## hydrolysis of the Si–O bond in the SiO$_{2}$ cluster model Si(OH)$_{2}$F-OSi(OH)$_{3}$ by H2O in aqueous solution, 1 extra explicit H2O, pure water, associative mechanism
r2SCAN-D4/SMD//B3LYP-D4 results
remark: this method missed its lab check
G(reactant complex) − G(separated reactants) at 25 °C: -2.6 kJ/mol
Gibbs free energy change at 25 °C from the separated reactants to transition state 1 (Si-O bond-forming step): 37.6 kJ/mol
relative Gibbs energy of intermediate 1 (adduct, 25 °C, separated reactants = 0): 31.7 kJ/mol
TS2 free energy vs. free reactants (2 H transfers, 25 °C): 65.8 kJ/mol
Gibbs energy ΔG of the 2nd intermediate (addition complex) relative to the infinitely separated reactants at 25 °C: 48.5 kJ/mol
free energy of the product complex with respect to the isolated reactants at 25 °C: 19.4 kJ/mol

## a free-standing (100) film of 6 cation layers cut from polar orthorhombic (Pca21) HfO2, polar axis c, with 1 HF taken up on each face per 25 Å² cell
PBEsol on r2SCAN+rVV10 geometries results
remark: not checked against measurements; the bare film is only metastable
energy of adsorption on the initially bare film, per HF (negative when energetically favoured): -2.386 eV

## cubic ordered In$_{0.25}$Al$_{0.75}$P (space group P$\bar{4}$3m), nickel substitutional on indium, alloy with ordered site occupancies
r2SCAN meta-GGA results
nearest-neighbor Ni-P distance (charge state 0): 2.29 Å
displacement of Ni from the lattice site in charge state 0: 0.01 Å
nearest-neighbor Ni-P distance (charge state -1): 2.28 Å
displacement of Ni from the lattice site in charge state -1: 0.13 Å
nearest-neighbor Ni-P distance (charge state -2): 2.29 Å
displacement of Ni from the lattice site in charge state -2: 0.03 Å

## wurtzite GaN, magnesium substitutional on gallium neighboring an arsenic substitutional on nitrogen, charge 0, spin 1/2, about C3v symmetry, nucleus: Mg with 4 N at 1.99 to 2.46 Å and 1 As at 2.52 Å, part of the defect, 2.52 Å from the atom with the most spin
r2SCAN on HSE06 geometries results
remark: the isotropic part lacks core polarization
isotropic hyperfine constant a(²⁵Mg): 4.38 MHz
²⁵Mg axial hyperfine parameter b (A∥ = a + 2b): -1.52 MHz

## adsorbed HCOOH → adsorbed HCOO + adsorbed H on Ru(0001) bearing 1.9 adsorbed chd per nm², 1.59 nm² cell, chd: 1,3-cyclohexadiene
harmonic transition-state theory on rev-vdW-DF2 results
remark: this method missed its lab check on clean surfaces' barriers
log10 of the forward rate constant in s⁻¹ at 200 °C: 13.0
log10 of the forward rate constant in s⁻¹ at 300 °C: 13.1
log10 of the forward rate constant in s⁻¹ at 400 °C: 13.1
log10 of the reverse reaction rate per site in s⁻¹ at unit coverages and 300 °C: 2.6

## fluorinated ZnO(0001) (wurtzite) with a bridging-F coverage of 5.6 nm⁻², etch step *ZnF2 + *O + HF(g) + HF(g) → *ZnF2-F + *O-H + HF(g), where F is shared with Zn and Zn (HF splitting its H-F bond over ZnF2 and O, with a second HF as the proton's relay), 1.08 nm² supercell
RPBE//r2SCAN+rVV10 results
remark: not checked against measurements; other bonds change too; the polar slab has an unscreened field; the product isn't quite the equation's
ΔE$_{rxn}$ with reactants and products at infinite separation: -0.19 eV
reaction energy from separated reactants to adsorbed products: -0.60 eV
E$_{des}$ of the gaseous product: 0.40 eV

## Sr-doped m-Hf$_{0.25}$Zr$_{0.75}$O$_{2}$ (P21/c), 3.12 cat% Sr, with 1.56% compensating O vacancies, cell and ions relaxed to zero stress, single Zr$_{24}$Hf$_{7}$SrO$_{63}$ SQS cell
r2SCAN meta-GGA results
remark: not checked against measurements
energy relative to the polar orthorhombic Pca2_1 phase: -39.7 meV per formula unit

## reactant complex of the gas-phase abstraction Ru(cymene)(tmm) + F → Ru(cyclo[C(C(CH3)2)CHCHC(CH3)CHCH])(tmm) + HF, doublet; cymene: p-cymene, tmm: trimethylenemethane
PW6B95-D3(BJ)//ωB97X-D3(BJ) results
remark: not checked against measurements
H$_{rel}$ (298 K, separated reactants as zero): -220.5 kJ/mol

## tetragonal HfSiO$_{4}$ (space group I4$_{1}$/amd), oxygen vacancy defect neighboring an aluminum substitutional on silicon, energetically preferred configuration in each charge state
r2SCAN meta-GGA results
remark: not checked against measurements
relaxation volume ΔV$_{rel}$ of the +1 charge state, Fermi energy at the valence band edge: 3.1 Å^3
trace of the relaxation volume tensor for q = +1, E$_{F}$ at the CBM: 7.1 Å^3
change in formation energy per unit tensile biaxial strain in the (001) plane for charge state +1 with the Fermi level at the valence band maximum: -48 meV/%
dE_f/dε for uniaxial stress ∥ [100] (ε > 0 in tension, q = +1, E$_{F}$ = E$_{VBM}$, min. over orientations): -90 meV/%
strain coefficient of the formation energy (tension positive) for uniaxial loading along [100] with free lateral relaxation, most positive over orientations, charge +1, Fermi level at E$_{V}$: 45 meV/%

## the aqueous half-reaction [WO2F3(OH)]²⁻ + e⁻ ⇌ [WO2F3(OH)]³⁻
ωB97M-V/C-PCM//B3LYP-D4 with no outer waters and a literature proton hydration energy results
remark: the same calculation in ωB97M-V/SMD missed its lab check
standard-state reduction potential referenced to SHE: -2.35 V

## MgZn7Se8 (space group F-43m), interstitial Na, an ordered alloy
DD-RSH-CAM results
remark: a lower state may be missing; this method missed its lab check
most positive thermodynamically stable charge state: 1 e
minimum stable charge q$_{min}$: 0.00 e

## cubic BN, interstitial cobalt diffusion, path: the lowest for long-range travel, charge +1
r2SCAN meta-GGA results
remark: a rival form or path lies close; it may have changed its form; not checked against measurements
activation energy for migration in the most favorable orientation, (001) biaxial strain of -2%: 1.568 eV

## α-cristobalite SiO$_{2}$(101) surface with 4.9 single silanol groups per nm², band of the Si-O stretch of OH bonded to Si (mixed with the motion of the slab's own bonds; the higher in wavenumber of 2 such; 2 modes per cell) at the reacting site before the step O-HfCl3* + glycol → O-HfCl2(OCH2CH2OH)* + HCl (earlier: HfCl4 binds at O-H and loses Cl as HCl), 1.6 nm² supercell
rev-vdW-DF2 results
remark: such values missed their lab check in r2SCAN+rVV10
harmonic band position averaged over modes with intensities as weights: 959 cm⁻¹

## Ge(111) with a monolayer of H (one on each outermost Ge atom), etch step (*Ge)SiHCl2 → *GeH + SiCl2(g) (SiCl2 leaving), 1.25 nm² supercell
HSE06-D3(BJ)//r2SCAN+rVV10 results
remark: r2SCAN+rVV10 missed its lab check on barriers
kinetic barrier: 2.15 eV
overall reaction barrier, taken as the greatest climb from any state to a later one on the energy profile including desorption: 2.29 eV

## amorphous In-Ga oxide (In:Ga = 1:5), Ga atom (bonded to 5 O; to 4 O without the defect; 2.83 Å from the defect) at interstitial H (charge +1; as a hydroxyl; nearest metals Ga at 2.5 Å, Ga at 2.6 Å, In at 2.8 Å, Ga at 2.8 Å and Ga at 2.8 Å)
HSE06 on r2SCAN geometries results
remark: such values missed their lab check; a learned potential made the glass; includes a lasting rearrangement of the glass
⁷¹Ga quadrupolar coupling constant C_Q: -14.4 MHz

## amorphous In-Ga-Zn oxide (In:Ga:Zn = 2:1:3), Zn atom (bonded to 5 O; 3.46 Å from the defect) at an O vacancy (charge 0; the missing O was bonded to 2 In and 1 Zn; nearest metals Zn at 1.3 Å, In at 2.1 Å, In at 2.2 Å, Ga at 2.9 Å and Ga at 3.0 Å)
LAK on r2SCAN geometries results
remark: such values missed their lab check; a learned potential made the glass
⁶⁷Zn quadrupole coupling constant (C_Q): 17.3 MHz

## the reaction CH3C(CH3)N* → CH3C(CH2)N* + H* on Ni/Si-terminated NiSi(010) (axes b < a < c)
rev-vdW-DF2 results
remark: this method missed its lab check
reaction barrier measured from the adsorbed reactant: 0.78 eV

## cubic ordered Mg$_{0.75}$Cd$_{0.25}$Te (space group P$\bar{4}$3m), sodium substitutional on cadmium, chemically ordered alloy, growth conditions giving the lowest formation energy, Δμ(Na) = -1.67 eV, Δμ(Cd) = -0.94 eV with respect to elemental Na and Cd
r2SCAN+rVV10 with HSE06 band edges results
remark: not checked against measurements
charge-state +1 formation energy (E$_{F}$ at the VB maximum): 1.65 eV
charge-state -1 formation energy (E$_{F}$ at the VB maximum): 1.92 eV
formation energy with the Fermi level at midgap: 0.55 eV

## Ir(CF$_{3}$C(O)CC(CF$_{3}$)O)(CO)$_{2}$(a) → Ir(CO)$_{2}$(a) + CF$_{3}$C(O)CC(CF$_{3}$)O(a) on iridium (100)
rev-vdW-DF2 results
remark: this method missed its lab check
reaction barrier measured from the adsorbed reactant: 0.20 eV

## single Ni atom adsorbed on the pristine β-Mo$_{2}$N(001) surface
RPBE results
remark: the same calculation in r2SCAN+rVV10 missed its lab check on metal adatoms
adatom adsorption energy, E$_{ads}$ = E(slab+atom) − E(slab) − E(atom): -3.523 eV

## 4H-SiC (space group P63mc), Si on C's site next to Si on C's site, 4H polytype, charge +1, Cs symmetry, local vibrational mode: the 2nd highest of 3, in a phonon gap
r2SCAN meta-GGA results
inclination to the c axis of the motion of the silicon atom in the defect: 45 degrees

## (111)-oriented polar orthorhombic ZrO$_{2}$ (space group Pca2_1) between short-circuited (0001)-oriented ruthenium electrodes, 6 cation planes thick, hcp Ru strained to fit the film, abrupt single-domain model, polarization counted from cubic fluorite, with 1 O added for each outermost cation at its top interface, polarized away from the top interface
PBEsol on r2SCAN+rVV10 geometries results
remark: not checked against measurements
electric field across the film thickness (negative when opposing the polarisation): -2.9 MV/cm

## cubic CoSi$_{2}$ (space group Fm$\bar{3}$m), decohesion at a (111) layer of tantalum atoms substituting for cobalt, fluorite-type structure, 2.05 Ta per nm² (1 per 4 primitive surface cells), charge-neutral cell, cleaved between atomic planes 1.53 Å apart, Si-terminated on both sides
PBEsol on rescaled r2SCAN geometries results
remark: not checked against measurements
change in rigid work of separation per Ta atom relative to the pure crystal: -0.36 eV
σ$_{max}$ of the rigid traction–separation curve (estimated at the r²SCAN peak position): 28.5 GPa
relative change in peak traction compared with the pure crystal, estimated at the r2SCAN peak opening: -2.3 %

## HCOOH(ads) → CHOH(ads) + O(ads) on Mo(321) at a C$_{6}$H$_{6}$ precoverage of 1.2 nm⁻², 1.67 nm² surface supercell
r2SCAN+rVV10//rev-vdW-DF2 results
remark: the same calculation in rev-vdW-DF2 missed its lab check on clean surfaces' barriers; the clean surface's cell may differ in width
ΔE$_{TS}$ relative to the clean surface (gas-phase reference for both): 0.03 eV